interstitial O near the interface of amorphous HfO2 on amorphous InGaZn4O7 (2.4 Å into the amorphous HfO2 from interface 1, bonded to 3 Hf + 1 O at charge +2, bonded to 4 Hf at charge -2) was studied in HSE06 hybrid DFT (remark: one site in one model; a metastable level; includes a wider rearrangement of the stack; the defect moves or rebonds away from this site; not converged with the cell's size; this method missed its lab check), where its defect level (-1/-2) above E_V of a-InGaZn₄O₇ equals 1.32 eV, its E_c − E(-1/-2), amorphous InGaZn₄O₇ equals 1.16 eV, its defect level (-1/-2) above E_V of a-HfO₂ equals 1.13 eV and its E_c − E(-1/-2), amorphous HfO₂ equals 4.42 eV.
Within TASK, oxygen interstitial close to the amorphous Al₂O₃/amorphous InGaZn₄O₇ interface (d = 0.1 Å from interface 1 into a-Al₂O₃, bonding: 2 O (q = +2), 2 Al + 3 Zn (q = -2)) (remark: one site in one model; one charge is only metastable; the glass itself may hold the carrier; not converged with the cell's size; the same calculation in HSE06 missed its lab check) is found to have a defect level (+2/0) above E_V of a-InGaZn₄O₇ of -0.32 eV.